DFT results

| Formula | Theory | Shortest adatom–Ag bond length at the global-minimum site [Å] | Elevation above the unadsorbed surface's outermost atom at the energetically lowest site [Å] | Atoms-in-molecules (AIM) charge at the lowest-energy site [e] | abs(μ_spin) on the adatom (Hirshfeld, lowest site) [μ_B] |
|---|---|---|---|---|---|
| titanium adatom on silver (100) | r²SCAN+rVV10 | 2.72 | 1.71 | 0.97 | 2.06 |